DFT results

Within ωB97M-V/C-PCM//B3LYP-D4, the Si–N bond-breaking reaction of Si(OH)₃-NHSi(OH)₃ (a cluster representing silicon nitride) with F⁻ and NH₄⁺ in water (associative route in 1 M pre-associated etchant with 3 extra explicit solvent waters) (remark: this method missed its lab check) is found to have a Gibbs energy of the reactant complex relative to the separated reactants (25 °C) of -3.0 kJ/mol, a Gibbs energy of the first transition state relative to the separated reactants (Si-F forms, 25 °C) of 28.7 kJ/mol, a Gibbs energy of the first intermediate relative to the separated reactants (adduct, 25 °C) of 15.9 kJ/mol, a Gibbs energy of the second transition state relative to the separated reactants (H transfer, 25 °C) of 28.9 kJ/mol, a Gibbs energy of the second intermediate relative to the separated reactants (adduct, 25 °C) of -1.2 kJ/mol and a Gibbs energy of the third transition state relative to the separated reactants (Si-N breaks, 25 °C) of 15.1 kJ/mol. The F–S complex (F_{O}–S_{O}) in monoclinic HfO₂ (charge 0, spin 1/2, on the O site with 3 Hf at a mean 2.08 Å and the O site with 3 Hf at a mean 2.08 Å, about C1 symmetry, nucleus: Hf with 5 O at 2.12 to 2.20 Å, 1 F at 2.30 Å and 1 S at 2.40 Å, with the most spin) was studied in HSE06 (remark: this charge is never the stable one), where its net spin on the atom (in its Voronoi cell) equals 0.368 electrons, its net s spin on the atom (in its PAW sphere) equals 0.002 electrons, its net p spin on the atom (in its PAW sphere) equals 0.003 electrons and its net d spin on the atom (in its PAW sphere) equals 0.335 electrons. Within rev-vdW-DF2 on r²SCAN+rVV10 geometries, one CH4 molecule in GeS₂ in non-crystalline form (most stable location in one simulation box, center-to-nearest-atom distance in undisturbed glass: 3.13 Å, shortest contact: H···S 2.91 Å) (remark: not checked against measurements; a learned potential made the glass) is found to have a solution energy (from the free gas, negative if bound) of -0.19 eV. Within rev-vdW-DF2, the band of the Si-O stretch of OH bonded to Si (mixed with the bend of OH bonded to Si; the highest in wavenumber of 3 such; one mode per cell) at the reacting site after the step O-H* + HfCl4 → O-HfCl3* + HCl on a-SiO₂ terminated by OH at an areal density of 4.1 nm⁻² (1.5 nm² surface cell) (remark: one small patch, and a learned potential made the glass; the product may have lower forms) is found to have a mean length of the stretching bonds of 1.603 Å. Within RPBE, C diffusion along the Σ9 (111)/(-1-15)[1-10] asymmetric tilt grain boundary in fcc Cu (remark: the same calculation in r2SCAN missed its lab check; metastable, as the host can rebuild around the defect) is found to have an energy of the interstitial C above the most stable state of C there of 0.00 eV. The N–N complex (N_{O}–N_{O}) in cubic Y₂O₃ (charge +1, C2 symmetry, atom: one of the defect's two N, with 1 N and 3 Y as neighbours) was studied in r2SCAN, where its single-atom (Einstein) wavenumber (stiffest axis, with all other atoms held) equals 783 cm-1, its single-atom (Einstein) wavenumber (middle axis, with all other atoms held) equals 413 cm-1 and its single-atom (Einstein) wavenumber (softest axis, with all other atoms held) equals 274 cm-1. In-site Rh in zinc-blende InP (space group F4̄3m) (μ_tot(q = 0) = 2 μB, μ_tot(q = -1) = 3 μB) was studied in HISS + one-dimensional multiphonon theory with HSE06 coupling (remark: the spin is unsure; from an extrapolated curve; other routes probably dominate; such values missed their lab check badly, and real capture can be far faster), where its direct multiphonon capture cross-section at 300 K (hole capture at charge -1) equals 9.6e-18 cm². Within HSE06 ΔSCF, an In atom (bonded to 5 O at 2.05 to 2.15 Å; 2.3 Å from the defect's centre; 2.1 Å into the amorphous InGaZn4O7 from the interface) at an O vacancy (charge +2; 1.4 Å into the amorphous InGaZn4O7 from the interface) in a stack of a-Al₂O₃/a-InGaZn₄O₇ stack (remark: atoms' shifts narrowly missed their lab check; one small model of the interface) is found to have a core-level In 3d binding-energy shift (relative to the same atom without the defect) of 0.73 eV. IrF₆/Ir(100) was studied in rev-vdW-DF2, where its zero-point energy change on adsorption equals -0.02 eV, its net Bader charge on the adsorbate equals -1.33 e, its work function change on adsorption (one adsorbate per 1.19 nm²) equals 1.24 eV and its highest harmonic wavenumber of the adsorbate equals 624 cm-1. the reaction SiH2I2* → SiHI2* + H* on Si-terminated IrSi(011) (axes b < a < c) precovered with 2.5 CH2CHCH2 per nm² (1.57 nm² cell) was studied in r²SCAN+rVV10//rev-vdW-DF2 (remark: the same calculation in rev-vdW-DF2 missed its lab check on clean surfaces' barriers; it binds differently on the clean surface), where its energy of the transition state less that on the clean surface, both relative to the gas equals 0.65 eV. Within HSE06, Sc-site Pd in cubic Sc₂O₃ (space group Ia3̄) (lattice site of multiplicity 8 and Wyckoff letter a, bonded to 6 O, bond lengths averaging 2.12 Å) is found to have an emission width at 300 K (electron capture at charge 0) of 0.80 eV. Ru-site Be in RuTi (space group Pm3̄m) was studied in PBEsol on r²SCAN geometries (remark: not checked against measurements), where its solution energy (against bulk Be and bulk Ru) equals 1.44 eV. the gas-phase reaction RuH₂(O)F₂ + H₂ → RuH₃(O)F + HF was studied in ωB97X-D3(BJ) (remark: a species has a lower, rearranged form), where its reaction entropy at 298 K and 1 bar equals 23.0 J/(mol K) and its zero-point contribution to the reaction enthalpy equals 11.9 kJ/mol. Within r²SCAN + harmonic transition-state theory on rescaled RPBE geometries and vibrations, interstitial S diffusion in Co (space group P6₃/mmc) (FM, fastest principal direction, in-plane ((001))) (remark: not checked against measurements; this functional tends to overestimate metals' moments; most of the impurity would be trapped at vacancies, so a measured diffusivity would be lower) is found to have a log10 of the diffusivity in m²/s (100 °C) of -12.5, a log10 of the diffusivity in m²/s (400 °C) of -9.7, a log10 of the diffusivity in m²/s (800 °C) of -8.4, an activation energy of diffusion (Arrhenius slope at 400 °C) of 0.46 eV and a log10 of the diffusion prefactor D0 in m²/s (400 °C) of -6.3. Within r²SCAN+rVV10, a short-circuited capacitor of monoclinic P21/c ZrO₂ (001) between N-terminated TiN(111) electrodes (8 cation planes thick, clamped to the polar phase's lattice, twofold axis a along the polar phase's long axis, rock-salt TiN strained to fit the film, abrupt single-domain model, at the wider of its two interfaces) (remark: not checked against measurements; the film didn't stay uniform, so its phase and any polarization are only the starting ones; an electrode reconstructed; the film reconstructed here) is found to have an areal density of contacts from the film's Zr to the electrode's Ti of 16.3 per nm², a shortest length of contacts from the film's Zr to the electrode's Ti of 2.99 Å and a mean length of contacts from the film's Zr to the electrode's Ti of 3.51 Å. Within TASK on r²SCAN geometries, AlAs (F-43m) with Te on 6.25% of the As sites (1.4×10²¹ cm⁻³) (periodic array of neutral dopants, at the undoped r2SCAN lattice, no spin-orbit coupling) (remark: not checked against measurements) is found to have a number of free electrons per dopant of 1. Within r2SCAN, Re on In's site in bixbyite In2O3 (space group Ia-3) (on the In site with 6 O neighbours at a mean 2.19 Å, net spin 0 μB at charge +4 and 1 μB at charge +3) (remark: this method missed its lab check) is found to have a transition level above valence band (+4/+3) of 0.16 eV and a transition level below conduction band (+4/+3) of 1.51 eV. Within r2SCAN, Ru-site Ni in Ru₂Al₃ (space group I4/mmm) is found to have a Bader charge of Ni of -1.45 e, a magnetic moment of Ni of 0 μB, a relaxation volume of -2.2 Å³, a shortest Ni-Al distance of 2.51 Å and a shortest Ni-Ru distance of 2.93 Å. Within r2SCAN, Ta substituting for Si at the Si core of a 30° Shockley partial in SiC (space group F4̄3m) (Burgers vector 1/6⟨112⟩, line along ⟨110⟩, glide plane (111), core structure: glide set, with its core atoms paired along the line, one defect per 12.3 Å of line) is found to have a distance from Ta to its nearest atom (in the bulk, charge +1) of 2.02 Å and a Löwdin charge of Ta (in the bulk, charge +1) of 1.25 e. An O atom (bonded to 2 In and 2 Zn; 3.42 Å from the defect) at an O vacancy (charge +2; the missing O was bonded to 3 In and 1 Zn; nearest metals Zn at 1.3 Å, In at 2.3 Å, In at 2.4 Å, In at 2.9 Å and Zn at 3.2 Å) in non-crystalline In-Zn oxide of metal composition In:Zn = 5:1 was studied in r2SCAN (remark: not checked against measurements; a learned potential made the glass; includes a lasting rearrangement of the glass; without the cell's charged background, about 0.2 eV higher per unit of positive charge; with the core hole its sign may differ), where its initial-state O 1s binding-energy shift (relative to its element's mean in the defect-free film) equals -0.20 eV and its initial-state O 1s binding-energy shift (relative to the same atom without the defect) equals 0.05 eV. Ge-site Os in rutile GeO₂ (charge 0, spin 1, about D2h symmetry, nucleus: Os with 6 O at 1.95 to 1.97 Å, part of the defect and with the most spin) was studied in HSE06 (remark: transition-metal guests' couplings missed their lab check; the orbital term is left out, and may be large; the isotropic part lacks core polarization; in a test radical the isotropic part was over 25% off the all-electron value), where its axial ¹⁸⁹Os hyperfine coupling b (A∥ = a + 2b) equals 43.9 MHz. Within LAK on r²SCAN geometries, Sn-substituted α-Ga₂O₃ (R-3c) ([Sn] = 1.3×10²¹ cm⁻³, 3.12% of Ga sites) (periodic dopants in charge state q = 0, undoped lattice parameters from r2SCAN, w/o SOC) (remark: not checked against measurements) is found to have a band velocity relative to the undoped band's (corrected for the array's band folding, at the Fermi surface) of 0.99, a spectral weight kept by the unfolded band (at the Fermi surface) of 94 %, a share of the band on Sn (at the Fermi surface) of 6.4 % and a share of the band on the replaced atom before doping (at the Fermi surface) of 1.7 %. Within HSE06 ΔSCF, an N atom (bonded to 3 Ga at 1.90 to 1.92 Å and 1 Al at 2.06 Å; 3.3 Å from the defect's centre; 1.0 Å into the GaN from the interface at the N face (000-1) of GaN) at an N dangling bond (backed by three Ga) with S in place of the N (charge 0; 0.6 Å into the GaN from the interface at the N face (000-1) of GaN) in a stack of Al₂SiO₅/GaN(0001) (remark: atoms' shifts narrowly missed their lab check; one small model of the interface) is found to have a core-level N 1s binding-energy shift (relative to the mean line inside the GaN without the defect) of -0.66 eV. The Li–Zn complex (Li_{Al}–Zn_{Al}) in w-AlN (lowest-energy structure taken separately for each charge) was studied in r2SCAN (remark: not checked against measurements), where its lowest principal value of the elastic dipole (positive if it expands the crystal) (charge -1, Fermi level at the valence band top) equals 1.1 eV, its middle principal value of the elastic dipole (positive if it expands the crystal) (charge -1, Fermi level at the valence band top) equals 13.0 eV and its highest principal value of the elastic dipole (positive if it expands the crystal) (charge -1, Fermi level at the valence band top) equals 16.3 eV.